First-principles data

Within r2SCAN meta-GGA, SrCa2WO6 (R3) is found to have an isochoric specific heat at 298 K of 0.441 J/(g K).
Hole transport in weberite-type Ag2Te2O7 was studied in r²SCAN + SOC (remark: The undoped crystal's own electrons and holes change the coefficient by 10 μV/K or more up to 10²¹ per cm³ at 300 K, up to 10²¹ at 600 K and up to 10²¹ at 900 K, and the second set's often at heavier doping and lower temperature too. Those values, of which some even have their sign reversed, hang on the overlap, and on giving electrons and holes the same relaxation time. r2SCAN can close a real gap. HSE06 gives these bands a gap of 0.65 eV; The holes are so heavy that they may hop rather than move in bands, which the calculation assumes), where its Seebeck coefficient at 600 K (doping 1e+18 per cm³) equals -81 μV/K, its Seebeck coefficient at 600 K (doping 1e+19 per cm³) equals -81 μV/K, its Seebeck coefficient at 600 K (doping 1e+20 per cm³) equals -79 μV/K and its Seebeck coefficient at 600 K (doping 1e+21 per cm³) equals -25 μV/K.
Within r2SCAN meta-GGA, Na5Al(PO4)2F2 (P-3) is found to have a mean phonon frequency (Na) of 193 cm-1, a mean phonon frequency (Al) of 433 cm-1, a mean phonon frequency (P) of 652 cm-1, a mean phonon frequency (O) of 505 cm-1 and a mean phonon frequency (F) of 309 cm-1.
Electrons in the conduction band of Cu2ZnSnTeSe3 (Cm) was studied in HSE06 + SOC, where its highest power factor over relaxation time (300 K) equals 2.8 ×10¹⁰ W/(m K² s), its highest power factor over relaxation time (600 K) equals 9.9 ×10¹⁰ W/(m K² s) and its highest power factor over relaxation time (900 K) equals 20 ×10¹⁰ W/(m K² s).
Hole transport in LaAlTe2 (Pm) was studied in r²SCAN + SOC (remark: The undoped crystal's own electrons and holes change the coefficient by 10 μV/K or more up to 10¹⁸ per cm³ at 600 K and up to 10¹⁹ at 900 K, and the second set's often at heavier doping and lower temperature too. Those values hang on the gap, and on giving electrons and holes the same relaxation time. r2SCAN usually makes a gap too narrow. HSE06 gives these bands a gap of 0.56 eV), where its highest power factor over relaxation time (with a coefficient of at least 100 microvolt per K, 300 K) equals 4.3 ×10¹⁰ W/(m K² s), its highest power factor over relaxation time (with a coefficient of at least 100 microvolt per K, 600 K) equals 14 ×10¹⁰ W/(m K² s) and its highest power factor over relaxation time (with a coefficient of at least 100 microvolt per K, 900 K) equals 41 ×10¹⁰ W/(m K² s).
Within r2SCAN meta-GGA, Y3Zn11 (Immm) is found to have a percent change of axes for 1 percent of volume (a) of 0.29, a percent change of axes for 1 percent of volume (b) of 0.39 and a percent change of axes for 1 percent of volume (c) of 0.32.
Sr5Ir3O12 (P-62m) was studied in r2SCAN meta-GGA, where its rms displacement along one axis at 0 K (Sr) equals 0.038 Å, its rms displacement along one axis at 0 K (Ir) equals 0.026 Å and its rms displacement along one axis at 0 K (O) equals 0.054 Å.
2H delafossite CuCrO2 was studied in HSE06 hybrid DFT, where its electronic permittivity equals 5.61, its refractive index equals 2.37, its birefringence equals 0.272, its reflectance below the gap equals 0.165 and its electronic polarisability equals 6.30 Å³ per formula unit.
Electrons in the conduction band of Rb3TiF7 (P4/mbm) was studied in r²SCAN + SOC (remark: The electrons are so heavy that they may hop rather than move in bands, which the calculation assumes), where its highest power factor over relaxation time (300 K) equals 1.0 ×10¹⁰ W/(m K² s), its highest power factor over relaxation time (600 K) equals 0.64 ×10¹⁰ W/(m K² s) and its highest power factor over relaxation time (900 K) equals 0.46 ×10¹⁰ W/(m K² s).
Within r²SCAN + SOC, holes in InAl3(BO3)4 (R32) (remark: The holes are so heavy that they may hop rather than move in bands, which the calculation assumes) is found to have a Seebeck coefficient at 300 K (doping 1e+18 per cm³) of 817 μV/K, a Seebeck coefficient at 300 K (doping 1e+19 per cm³) of 618 μV/K, a Seebeck coefficient at 300 K (doping 1e+20 per cm³) of 420 μV/K and a Seebeck coefficient at 300 K (doping 1e+21 per cm³) of 217 μV/K.
Zn2VO4 (P4122) was studied in r²SCAN+U, where its volume equals 10.6 Å³/atom.
In experiments on InSb (F-43m), the linear thermal expansion coefficient is 4.7 10⁻⁶/K (sphalerite, 300 K). Within r²SCAN+rVV10, InSb-I is found to have a mean linear thermal expansion (100 K) of 2.7 ppm/K, a mean linear thermal expansion (200 K) of 4.6 ppm/K, a mean linear thermal expansion (300 K) of 5.0 ppm/K, a mean linear thermal expansion (400 K) of 5.2 ppm/K, a mean linear thermal expansion (500 K) of 5.2 ppm/K and a mean linear thermal expansion (700 K) of 5.3 ppm/K.
Mg2Tl (P-62m) was studied in r2SCAN meta-GGA, where its resistivity at 300 K (a) equals 37 μΩ cm and its resistivity at 300 K (c) equals 12 μΩ cm.
Within r²SCAN+U, Zn2MnSbO6 (P1) is found to have a mean on site force constant (Zn) of 155 N/m, a mean on site force constant (Mn) of 292 N/m, a mean on site force constant (Sb) of 553 N/m and a mean on site force constant (O) of 215 N/m.
Hole transport in clinobarylite (BaBe2Si2O7) was studied in HSE06 + SOC (remark: The holes are so heavy that they may hop rather than move in bands, which the calculation assumes), where its Seebeck coefficient at 300 K (doping 1e+18 per cm³) equals 750 μV/K, its Seebeck coefficient at 300 K (doping 1e+19 per cm³) equals 552 μV/K, its Seebeck coefficient at 300 K (doping 1e+20 per cm³) equals 354 μV/K and its Seebeck coefficient at 300 K (doping 1e+21 per cm³) equals 162 μV/K.
Electrons in the conduction band of CsCdAuS2 (Cmme) was studied in HSE06 + SOC, where its highest power factor over relaxation time (300 K) equals 7.1 ×10¹⁰ W/(m K² s), its highest power factor over relaxation time (600 K) equals 20 ×10¹⁰ W/(m K² s) and its highest power factor over relaxation time (900 K) equals 35 ×10¹⁰ W/(m K² s).
Bi2Hg3S2Cl8 (C2/m) (T = 300 K) was studied in r²SCAN+rVV10, where its frequency below which heat is carried in 100 nm grains (50%) equals 27 cm-1 and its frequency below which heat is carried in 100 nm grains (90%) equals 117 cm-1.
Within r²SCAN + SOC, In2MoO6 (P42/mnm) (remark: The undoped crystal's own electrons and holes change the coefficient by 10 μV/K or more up to 10¹⁸ per cm³ at 900 K, and the second set's often at heavier doping and lower temperature too. Those values hang on the gap, and on giving electrons and holes the same relaxation time. r2SCAN usually makes a gap too narrow. HSE06 gives these bands a gap of 2.32 eV) is found to have a undoped Seebeck coefficient (a, 900 K) of -239 μV/K and a undoped Seebeck coefficient (c, 900 K) of -698 μV/K.
CaYO2(O2) (Cm) was studied in r2SCAN meta-GGA, where its volume equals 13.9 Å³/atom.
Within r²SCAN+rVV10, Ga2Se2S (Imm2) (at 300 K) is found to have a lattice thermal conductivity (a) of 16 W/(m K), a lattice thermal conductivity (b) of 7.3 W/(m K) and a lattice thermal conductivity (c) of 6.5 W/(m K).
Within HSE06 + SOC, monoclinic BaBiO3 (C2/m) is found to have a undoped Seebeck coefficient (best conducting, 600 K) of -187 μV/K, a undoped Seebeck coefficient (best conducting, 900 K) of -130 μV/K, a undoped Seebeck coefficient (second, 600 K) of -10 μV/K, a undoped Seebeck coefficient (second, 900 K) of -30 μV/K, a undoped Seebeck coefficient (third, 600 K) of -327 μV/K and a undoped Seebeck coefficient (third, 900 K) of -202 μV/K.
Within HSE06 hybrid DFT, Sr3Co2NbO9 (C2) is found to have an electronic permittivity of 8.26, a refractive index of 2.87, a birefringence of 1.149, a reflectance below the gap of 0.234 and an electronic polarisability of 30.7 Å³ per formula unit.
BaHgSnS4 (Ama2) was studied in r²SCAN+rVV10 (remark: without LO-TO splitting), where its highest zone-center phonon equals 383 cm-1.
Co4Al3Si (P4/mmm) was studied in DFT (PBEsol), where its resistivity at 300 K equals 7.0 μΩ cm.
Within r2SCAN meta-GGA, MgTa2O6 (Pbcn) (at 300 K) is found to have a median free path (heat carriers) of 56 nm, a median speed (heat carriers) of 2.7 km/s and a median lifetime (heat carriers) of 18 ps.
Within HSE06 + SOC, electrons in BaPbO3 (Imma) is found to have a Seebeck coefficient at 600 K (doping 1e+18 per cm³) of -298 μV/K, a Seebeck coefficient at 600 K (doping 1e+19 per cm³) of -245 μV/K and a Seebeck coefficient at 600 K (doping 1e+20 per cm³) of -88 μV/K.
In experiments on BaH2 (Pnma), the density is 4.2 g/cm³ (273 K). cotunnite-type BaH2 was studied in r2SCAN meta-GGA, where its energy above hull equals 0.0 meV/atom, its cohesive energy equals 2.87 eV/atom and its density equals 4.17 g/cm³.
CaMg2MoN4 (Pmn21) was studied in r2SCAN meta-GGA, where its elastic constant (C11) equals 197 GPa, its elastic constant (C12) equals 115 GPa, its elastic constant (C13) equals 95.9 GPa, its elastic constant (C22) equals 160 GPa, its elastic constant (C23) equals 72.5 GPa and its elastic constant (C33) equals 143 GPa.
Hole transport in BaAu2 (P6/mmm) was studied in r²SCAN + SOC (remark: The undoped crystal's own electrons and holes change the coefficient by 10 μV/K or more up to 10²¹ per cm³ at 300 K, up to 10²¹ at 600 K and up to 10²¹ at 900 K, and the second set's often at heavier doping and lower temperature too. Those values, of which some even have their sign reversed, hang on the overlap, and on giving electrons and holes the same relaxation time. r2SCAN can close a real gap. HSE06 gives these bands no gap), where its Seebeck coefficient at 900 K (doping 1e+18 per cm³) equals -17 μV/K, its Seebeck coefficient at 900 K (doping 1e+19 per cm³) equals -17 μV/K, its Seebeck coefficient at 900 K (doping 1e+20 per cm³) equals -17 μV/K and its Seebeck coefficient at 900 K (doping 1e+21 per cm³) equals -16 μV/K.
Ca2NBr (R-3m) (T = 300 K) was studied in r2SCAN meta-GGA, where its frequency below which heat is carried (50%) equals 83 cm-1 and its frequency below which heat is carried (90%) equals 222 cm-1.
Within r²SCAN + SOC, holes in AgGa5Se4S4 (P-42m) (remark: The undoped crystal's own electrons and holes change the coefficient by 10 μV/K or more up to 10¹⁸ per cm³ at 900 K, and the second set's often at heavier doping and lower temperature too. Those values hang on the gap, and on giving electrons and holes the same relaxation time. r2SCAN usually makes a gap too narrow. HSE06 gives these bands a gap of 1.49 eV) is found to have a Seebeck coefficient at 600 K (doping 1e+18 per cm³) of 686 μV/K, a Seebeck coefficient at 600 K (doping 1e+19 per cm³) of 488 μV/K, a Seebeck coefficient at 600 K (doping 1e+20 per cm³) of 290 μV/K and a Seebeck coefficient at 600 K (doping 1e+21 per cm³) of 100 μV/K.
CaGeN2 (I-42d) was studied in r2SCAN meta-GGA (remark: signs depend on the cell's orientation), where its ions' part of the Pockels coefficient (r63) equals -2.04 pm/V and its ions' part of the Pockels coefficient (r41) equals -0.54 pm/V.